Relaxed structures from a DFT study of interstitial F at the Sb core of the 30° Shockley partial in GaSb (F-43m)

They can include metastable forms and reference structures, such as a clean host or a free molecule. Learned potentials proposed many of the starting structures, and made any amorphous part.

The defect in the dipole's cell (FGa288Sb288), relaxed in r2SCAN:
577
Lattice="23.1983 -21.2788 1.0439 21.9976 21.2788 -0.9209 0 0 17.3492" pbc="T T T"
Sb 13.514 10.176 -0.387
Ga 31.075 11.068 -0.317
Sb 18.603 6.636 -0.199
Sb 26.129 6.624 -0.167
Ga 21.112 7.509 -0.166
Ga 28.624 7.505 -0.224
Sb 21.083 10.164 -0.181
Sb 28.592 10.156 -0.232
Ga 23.588 11.043 -0.177
Ga 16.039 11.05 -0.25
Sb 16.068 13.716 -0.221
Ga 26.087 14.585 -0.173
Sb 23.706 3.084 -0.078
Ga 18.667 3.981 -0.126
Ga 26.2 3.971 -0.106
Sb 23.589 13.698 -0.14
Ga 18.591 14.594 -0.149
Sb 26.115 17.233 -0.097
Sb 18.658 17.253 -0.059
Ga 16.461 0.449 0.047
Ga 21.181 18.152 -0.035
Sb 14.021 -0.478 0.128
Ga 23.826 0.431 0.052
Ga 14.03 -3.139 0.295
Ga 29.065 -3.096 0.266
Sb 31.692 -7.503 0.435
Sb 34.226 -3.878 0.433
Ga 11.607 -6.822 0.491
Ga 34.209 -6.564 0.535
Sb 11.621 -4.211 0.496
Sb 9.076 -7.581 0.635
Ga 6.573 -3.066 0.711
Ga 36.772 -3.038 0.928
Ga 4.324 0.405 1.015
Sb 6.772 -0.467 1.125
Sb 44.593 -0.46 1.177
Ga 42.12 0.445 1.246
Sb 4.577 3.072 1.31
Sb 36.935 -0.393 1.41
Ga 7.125 3.947 1.384
Sb 7.191 6.622 1.498
Ga 37.319 4.055 1.622
Sb 37.357 6.694 1.66
Ga 9.721 7.5 1.697
Sb 12.353 3.032 1.85
Sb 34.834 3.217 1.826
Ga 32.362 7.566 1.797
Sb 32.341 10.204 1.823
Ga 12.256 11.098 1.753
Sb 10.375 -0.685 1.93
Sb 14.811 6.633 1.865
Sb 29.888 6.635 1.935
Sb 17.311 10.176 1.933
Ga 27.34 11.039 1.945
Ga 14.855 3.969 1.952
Ga 29.948 3.98 2.005
Sb 22.372 6.624 2.013
Ga 17.327 7.514 1.954
Ga 24.873 7.504 2.003
Sb 24.841 10.158 1.989
Ga 19.825 11.052 1.985
Sb 19.84 13.712 2.024
Sb 27.333 13.688 1.976
Ga 22.35 14.597 2.039
Sb 32.52 -0.437 2.131
Sb 19.938 3.091 2.068
Sb 27.463 3.088 2.065
Ga 22.44 3.97 2.078
Sb 22.406 17.254 2.129
Ga 24.913 18.157 2.099
Sb 25.13 -0.454 2.211
Ga 12.73 0.409 2.246
Ga 20.089 0.441 2.24
Ga 27.622 0.434 2.168
Ga 22.773 -17.271 2.349
Sb 17.602 -0.447 2.285
Sb 20.267 -18.168 2.383
Sb 22.839 -14.613 2.433
Ga 25.352 -13.729 2.444
Ga 22.831 -6.642 2.442
Sb 22.769 -3.987 2.37
Ga 17.747 -3.101 2.393
Ga 25.272 -3.107 2.375
Ga 17.852 -13.709 2.496
Sb 17.855 -11.059 2.521
Sb 25.373 -11.07 2.476
Ga 20.354 -10.177 2.475
Ga 27.888 -10.189 2.526
Sb 20.329 -7.523 2.456
Sb 27.879 -7.529 2.496
Ga 15.31 -6.656 2.532
Sb 15.265 -4.002 2.477
Sb 30.352 -3.98 2.478
Ga 32.862 -3.054 2.53
Ga 30.394 -6.64 2.578
Ga 10.314 -3.258 2.594
Sb 32.942 -11.097 2.687
Ga 12.849 -10.214 2.659
Sb 12.83 -7.572 2.688
Sb 35.476 -7.5 2.739
Ga 34.809 0.705 2.663
Ga 7.825 -6.699 2.821
Sb 7.811 -4.062 2.83
Ga 38.009 -6.654 2.98
Sb 38.065 -3.992 3.07
Ga 40.613 -3.127 3.162
Sb 3.056 -0.452 3.18
Ga 0.586 0.451 3.276
Sb 40.889 -0.472 3.401
Ga 38.422 0.393 3.509
Sb 8.479 3.185 3.586
Ga 8.766 0.568 3.678
Sb 38.542 3.085 3.735
Ga 36.113 7.561 3.847
Ga 11.033 3.947 3.945
Sb 11.026 6.621 3.898
Ga 33.628 4.17 3.986
Sb 33.592 6.777 3.978
Ga 13.536 7.529 4.008
Sb 13.528 10.201 3.952
Ga 31.094 11.06 4.017
Sb 18.596 6.63 4.141
Ga 28.635 7.519 4.109
Sb 28.598 10.169 4.104
Ga 16.048 11.072 4.089
Sb 16.064 13.736 4.122
Sb 16.144 3.09 4.166
Sb 31.21 3.091 4.157
Ga 18.657 3.972 4.216
Ga 26.203 3.97 4.229
Sb 26.14 6.625 4.168
Ga 21.107 7.508 4.173
Sb 21.086 10.166 4.156
Ga 23.592 11.05 4.16
Sb 23.604 13.709 4.195
Ga 18.587 14.601 4.196
Ga 26.109 14.599 4.16
Sb 26.163 17.258 4.236
Ga 31.278 0.409 4.31
Sb 23.711 3.087 4.256
Sb 18.642 17.259 4.293
Ga 21.162 18.154 4.309
Sb 28.807 -0.455 4.392
Sb 21.39 -0.45 4.395
Ga 16.279 0.441 4.426
Ga 23.876 0.435 4.372
Sb 24.008 -18.164 4.512
Ga 26.536 -17.27 4.517
Ga 21.506 -3.103 4.528
Sb 13.781 -0.47 4.534
Ga 19.025 -17.273 4.569
Sb 19.088 -14.615 4.646
Sb 26.603 -14.611 4.615
Ga 21.589 -13.726 4.609
Sb 21.603 -11.068 4.641
Ga 24.11 -10.186 4.641
Sb 24.09 -7.529 4.62
Ga 26.601 -6.652 4.649
Ga 19.075 -6.643 4.625
Sb 19.014 -3.99 4.559
Sb 26.543 -3.995 4.568
Ga 13.998 -3.116 4.638
Ga 29.05 -3.101 4.61
Ga 29.128 -13.73 4.688
Sb 29.161 -11.064 4.708
Ga 16.606 -10.18 4.7
Sb 16.581 -7.53 4.686
Sb 14.12 -11.084 4.793
Ga 31.685 -10.179 4.83
Sb 31.698 -7.501 4.771
Ga 11.542 -6.634 4.841
Sb 11.506 -3.963 4.845
Sb 34.246 -3.88 4.768
Ga 34.219 -6.565 4.869
F 10.162 0.379 4.914
Sb 9.07 -7.571 4.97
Ga 6.681 -3.144 5.072
Ga 36.816 -3.081 5.244
Sb 6.875 -0.475 5.241
Ga 34.898 0.699 5.176
Ga 4.395 0.471 5.309
Sb 44.517 -0.457 5.548
Ga 42.037 0.447 5.635
Sb 4.611 3.124 5.632
Sb 37.182 -0.463 5.693
Ga 7.153 4.018 5.739
Sb 7.193 6.673 5.83
Ga 37.346 4.06 5.917
Sb 37.367 6.697 5.992
Ga 9.732 7.51 6.029
Sb 34.876 3.197 6.076
Ga 12.258 11.105 6.093
Sb 12.322 3.044 6.193
Sb 14.803 6.625 6.208
Ga 32.355 7.576 6.181
Sb 32.34 10.211 6.18
Ga 14.841 3.956 6.302
Ga 29.939 3.984 6.304
Sb 22.375 6.625 6.347
Sb 29.881 6.639 6.273
Ga 17.321 7.51 6.295
Ga 24.877 7.504 6.335
Sb 17.31 10.172 6.267
Sb 24.841 10.158 6.325
Ga 19.826 11.048 6.322
Ga 27.34 11.037 6.284
Sb 27.327 13.687 6.32
Sb 32.746 -0.38 6.412
Sb 19.945 3.092 6.402
Sb 27.456 3.088 6.406
Ga 22.444 3.971 6.413
Sb 19.846 13.708 6.357
Ga 22.357 14.597 6.371
Ga 24.924 18.161 6.421
Ga 20.118 0.441 6.537
Sb 22.415 17.256 6.454
Sb 17.638 -0.453 6.556
Sb 25.094 -0.458 6.576
Ga 27.573 0.433 6.55
Sb 20.252 -18.166 6.726
Ga 22.762 -17.267 6.689
Sb 22.765 -3.989 6.713
Ga 17.748 -3.106 6.715
Ga 25.267 -3.11 6.716
Ga 12.52 0.432 6.726
Sb 22.834 -14.61 6.773
Ga 17.859 -13.705 6.827
Ga 25.347 -13.722 6.783
Sb 25.374 -11.063 6.813
Ga 20.356 -10.176 6.815
Sb 20.327 -7.523 6.799
Sb 27.889 -7.518 6.832
Ga 22.829 -6.644 6.783
Sb 15.267 -4.009 6.794
Sb 30.376 -3.957 6.809
Sb 17.857 -11.056 6.86
Ga 27.891 -10.18 6.865
Sb 12.835 -7.578 6.949
Ga 15.318 -6.661 6.857
Ga 30.408 -6.623 6.911
Ga 32.891 -3.015 6.852
Sb 32.947 -11.09 7.028
Ga 12.849 -10.218 6.959
Sb 35.473 -7.495 7.083
Ga 10.303 -3.226 7.129
Ga 7.821 -6.715 7.163
Sb 7.818 -4.075 7.244
Ga 38.002 -6.648 7.333
Sb 38.045 -3.984 7.439
Ga 40.588 -3.114 7.514
Sb 3.112 -0.446 7.468
Ga 7.881 0.454 7.533
Ga 0.636 0.455 7.564
Sb 10.26 -0.635 7.745
Sb 40.767 -0.451 7.796
Ga 38.279 0.483 7.945
Sb 8.388 3.07 7.911
Sb 38.513 3.142 8.086
Sb 10.983 6.58 8.241
Ga 36.112 7.566 8.18
Ga 10.972 3.89 8.28
Ga 33.644 4.008 8.297
Sb 33.628 6.664 8.303
Ga 13.507 7.5 8.345
Sb 13.515 10.18 8.288
Ga 28.625 7.504 8.45
Sb 28.592 10.156 8.442
Ga 16.041 11.053 8.425
Ga 31.076 11.068 8.356
Sb 16.169 3.086 8.498
Sb 31.177 3.12 8.483
Sb 18.605 6.637 8.477
Sb 26.129 6.624 8.508
Ga 21.114 7.511 8.51
Sb 21.086 10.167 8.495
Ga 23.592 11.047 8.499
Sb 16.069 13.718 8.454
Sb 23.593 13.704 8.536
Ga 18.592 14.595 8.526
Ga 26.093 14.59 8.502
Ga 31.405 0.476 8.554
Sb 23.707 3.084 8.596
Ga 18.669 3.981 8.55
Ga 26.2 3.971 8.568
Sb 26.119 17.246 8.581
Sb 18.659 17.254 8.616
Ga 21.181 18.153 8.639
Sb 21.338 -0.451 8.745
Sb 28.912 -0.447 8.689
Ga 16.445 0.444 8.73
Ga 23.827 0.43 8.726
Sb 24.017 -18.161 8.84
Sb 13.999 -0.475 8.794
Ga 19.021 -17.269 8.915
Ga 26.541 -17.264 8.851
Sb 26.607 -14.605 8.949
Ga 21.586 -13.725 8.95
Sb 18.999 -3.988 8.897
Sb 26.554 -3.987 8.903
Ga 21.493 -3.104 8.867
Ga 29.066 -3.097 8.94
Sb 19.083 -14.611 8.987
Ga 29.129 -13.72 9.033
Sb 21.607 -11.067 8.979
Ga 16.595 -10.185 9.038
Ga 24.114 -10.184 8.98
Sb 16.566 -7.533 9.027
Sb 24.099 -7.526 8.957
Ga 19.061 -6.643 8.965
Ga 26.609 -6.645 8.985
Ga 14.031 -3.133 8.972
Sb 14.097 -11.064 9.128
Sb 29.158 -11.057 9.051
Sb 31.693 -7.498 9.112
Sb 34.227 -3.876 9.109
Ga 31.684 -10.176 9.168
Ga 11.608 -6.816 9.166
Ga 34.211 -6.561 9.212
Sb 11.621 -4.203 9.168
Sb 9.079 -7.58 9.306
Ga 6.608 -3.131 9.438
Ga 36.773 -3.037 9.602
Sb 6.64 -0.459 9.66
Ga 4.207 0.478 9.723
Sb 44.594 -0.458 9.854
Ga 42.12 0.446 9.922
Sb 4.569 3.119 9.985
Sb 36.935 -0.392 10.084
Ga 7.128 3.984 10.066
Sb 7.181 6.648 10.169
Ga 37.319 4.055 10.296
Sb 37.357 6.694 10.333
Ga 9.718 7.5 10.373
Ga 12.255 11.097 10.429
Sb 12.355 3.036 10.51
Sb 34.834 3.218 10.501
Sb 14.808 6.632 10.538
Ga 32.363 7.564 10.47
Sb 32.343 10.201 10.495
Ga 14.86 3.97 10.624
Sb 29.888 6.634 10.608
Ga 17.325 7.514 10.63
Sb 17.309 10.174 10.607
Ga 27.341 11.037 10.62
Sb 10.353 -0.681 10.671
Sb 19.941 3.09 10.742
Sb 27.463 3.088 10.739
Ga 29.948 3.979 10.679
Sb 22.373 6.624 10.688
Ga 24.874 7.503 10.678
Sb 24.841 10.157 10.664
Ga 19.824 11.051 10.66
Sb 19.838 13.711 10.699
Sb 27.331 13.687 10.651
Ga 22.349 14.595 10.715
Sb 32.52 -0.436 10.805
Ga 27.623 0.433 10.842
Ga 22.442 3.969 10.752
Sb 22.4 17.252 10.804
Ga 24.907 18.15 10.779
Sb 25.132 -0.455 10.884
Ga 12.726 0.421 10.923
Ga 20.092 0.44 10.914
Ga 22.771 -17.268 11.023
Sb 22.769 -3.988 11.044
Ga 25.272 -3.108 11.05
Sb 17.605 -0.45 10.956
Sb 20.266 -18.167 11.058
Sb 22.838 -14.612 11.109
Ga 25.35 -13.728 11.122
Ga 20.355 -10.178 11.149
Sb 20.33 -7.524 11.13
Ga 22.832 -6.644 11.116
Sb 15.268 -4.006 11.148
Ga 17.749 -3.104 11.066
Ga 17.853 -13.709 11.17
Sb 17.856 -11.059 11.195
Sb 25.372 -11.068 11.153
Ga 27.886 -10.183 11.207
Sb 27.877 -7.525 11.175
Ga 15.313 -6.66 11.206
Sb 30.352 -3.978 11.154
Ga 32.862 -3.053 11.206
Ga 12.85 -10.219 11.33
Ga 30.393 -6.638 11.254
Ga 10.337 -3.264 11.283
Ga 34.809 0.706 11.337
Sb 32.941 -11.097 11.365
Sb 12.833 -7.577 11.358
Sb 35.476 -7.502 11.415
Ga 7.827 -6.716 11.495
Sb 7.841 -4.077 11.549
Ga 38.008 -6.655 11.655
Sb 38.063 -3.993 11.744
Ga 8.116 0.439 11.707
Ga 40.611 -3.128 11.836
Sb 3.037 -0.46 11.89
Ga 0.569 0.452 11.964
Sb 40.888 -0.473 12.075
Ga 38.421 0.394 12.183
Sb 8.431 3.061 12.224
Sb 38.541 3.085 12.41
Ga 36.114 7.56 12.521
Ga 10.998 3.878 12.605
Sb 10.994 6.571 12.573
Sb 13.515 10.178 12.626
Ga 33.628 4.171 12.661
Sb 33.591 6.777 12.653
Ga 13.512 7.497 12.681
Ga 31.096 11.051 12.689
Sb 16.147 3.087 12.837
Sb 31.21 3.091 12.832
Sb 18.595 6.628 12.815
Sb 26.141 6.624 12.842
Ga 21.106 7.506 12.848
Ga 28.635 7.517 12.783
Sb 21.084 10.164 12.831
Sb 28.598 10.167 12.778
Ga 23.591 11.047 12.836
Ga 16.036 11.058 12.764
Sb 16.057 13.726 12.796
Ga 26.107 14.592 12.838
Sb 23.712 3.086 12.931
Ga 18.66 3.971 12.89
Ga 26.204 3.969 12.903
Sb 23.602 13.705 12.871
Ga 18.58 14.594 12.87
Sb 26.156 17.249 12.914
Ga 23.879 0.434 13.046
Ga 31.277 0.41 12.985
Sb 18.635 17.254 12.967
Ga 21.153 18.15 12.984
Sb 21.394 -0.451 13.067
Sb 28.806 -0.455 13.067
Ga 16.29 0.441 13.097
Sb 24.001 -18.163 13.189
Ga 19.025 -17.273 13.245
Ga 26.526 -17.268 13.208
Sb 19.016 -3.992 13.233
Sb 26.542 -3.995 13.244
Ga 21.508 -3.105 13.203
Sb 13.791 -0.478 13.204
Sb 19.088 -14.615 13.322
Sb 26.599 -14.61 13.296
Ga 21.589 -13.727 13.286
Sb 21.602 -11.068 13.317
Ga 24.11 -10.187 13.318
Sb 24.09 -7.529 13.297
Ga 26.6 -6.651 13.328
Ga 19.076 -6.645 13.3
Ga 14.005 -3.127 13.313
Ga 29.049 -3.1 13.285
Ga 29.125 -13.732 13.372
Sb 29.159 -11.065 13.387
Ga 16.607 -10.181 13.374
Sb 16.583 -7.533 13.361
Sb 31.698 -7.503 13.447
Sb 34.246 -3.881 13.443
Sb 14.12 -11.086 13.466
Ga 31.684 -10.181 13.507
Ga 11.548 -6.654 13.515
Ga 34.218 -6.567 13.545
Sb 11.519 -3.988 13.527
Sb 9.074 -7.582 13.645
Ga 6.67 -3.149 13.766
Ga 36.815 -3.082 13.919
Sb 6.911 -0.488 13.909
Ga 34.897 0.7 13.85
Ga 4.415 0.436 14.008
Sb 44.506 -0.461 14.232
Ga 42.029 0.447 14.312
Sb 4.599 3.097 14.312
Sb 37.181 -0.464 14.367
Ga 7.146 3.962 14.396
Sb 7.194 6.632 14.495
Ga 37.346 4.061 14.592
Sb 37.366 6.698 14.668
Ga 9.724 7.491 14.706
Sb 34.876 3.198 14.75
Ga 12.254 11.095 14.767
Sb 12.318 3.023 14.87
Sb 14.796 6.616 14.882
Sb 29.881 6.639 14.948
Ga 32.355 7.574 14.856
Sb 17.305 10.166 14.941
Sb 32.34 10.209 14.857
Ga 14.841 3.948 14.97
Ga 29.939 3.984 14.979
Sb 22.375 6.624 15.022
Ga 17.316 7.504 14.968
Ga 24.876 7.502 15.009
Sb 24.84 10.155 15
Ga 19.822 11.043 14.996
Ga 27.338 11.033 14.959
Sb 19.841 13.703 15.031
Sb 27.325 13.681 14.996
Ga 22.351 14.592 15.047
Sb 32.746 -0.38 15.087
Sb 19.945 3.091 15.076
Sb 27.456 3.088 15.081
Ga 22.445 3.97 15.088
Sb 22.407 17.249 15.126
Ga 24.914 18.151 15.1
Sb 17.647 -0.455 15.226
Ga 20.125 0.44 15.209
Ga 27.573 0.434 15.226
Sb 25.094 -0.457 15.252
Sb 20.25 -18.167 15.403
Ga 22.761 -17.269 15.37
Sb 22.765 -3.989 15.388
Ga 17.753 -3.108 15.391
Ga 25.266 -3.109 15.392
Ga 12.56 0.411 15.418
Sb 22.833 -14.612 15.45
Ga 17.858 -13.705 15.503
Ga 25.347 -13.725 15.466
Sb 17.856 -11.056 15.536
Sb 25.374 -11.065 15.491
Ga 20.355 -10.176 15.491
Ga 27.892 -10.185 15.545
Sb 20.326 -7.523 15.475
Sb 27.889 -7.521 15.51
Ga 15.32 -6.664 15.532
Ga 22.828 -6.644 15.459
Sb 15.273 -4.012 15.47
Sb 30.375 -3.958 15.484
Ga 32.891 -3.016 15.527
Ga 12.851 -10.224 15.634
Sb 12.839 -7.586 15.627
Ga 30.407 -6.624 15.586
Sb 32.943 -11.105 15.701
Sb 35.47 -7.503 15.757
Ga 7.821 -6.727 15.835
Ga 10.299 -3.256 15.8
Sb 7.812 -4.096 15.923
Ga 37.999 -6.652 16.007
Sb 38.043 -3.988 16.113
Ga 40.586 -3.117 16.189
Sb 3.111 -0.463 16.153
Ga 0.641 0.449 16.239
Ga 7.848 0.421 16.255
Sb 10.26 -0.656 16.368
Sb 40.762 -0.453 16.473
Ga 38.276 0.483 16.621
Sb 8.394 3.043 16.579
Sb 38.512 3.142 16.761
Sb 10.983 6.569 16.916
Ga 36.111 7.566 16.857
Ga 10.972 3.876 16.965
Ga 33.644 4.008 16.973
Sb 33.627 6.665 16.979
Ga 13.505 7.496 17.021
Ga 31.404 0.477 17.229
Sb 16.166 3.087 17.174
Sb 31.177 3.12 17.158
Sb 21.337 -0.451 17.421
Sb 28.911 -0.446 17.364
Sb 24.019 -18.167 17.517
Ga 26.548 -17.283 17.539
Ga 21.494 -3.103 17.542
Ga 19.02 -17.269 17.591
Sb 26.61 -14.621 17.626
Ga 21.585 -13.725 17.626
Sb 24.098 -7.525 17.632
Ga 19.06 -6.642 17.641
Sb 19 -3.987 17.575
Sb 26.554 -3.986 17.578
Sb 19.082 -14.611 17.662
Ga 29.139 -13.75 17.707
Sb 21.606 -11.067 17.654
Sb 29.162 -11.078 17.723
Ga 16.594 -10.184 17.714
Ga 24.113 -10.183 17.655
Sb 16.565 -7.532 17.704
Ga 26.609 -6.644 17.66
Sb 14.096 -11.064 17.807
Ga 31.682 -10.182 17.84
